Calculated properties

Co$_{3}$Ni$_{5}$ (P4/mmm) / DFT (r2SCAN) / net magnetization: 1.13 Bohr magnetons per atom
NaGe$_{6}$ (Cmcm) / HISS / cell volume per atom: 21.9 Å^3/atom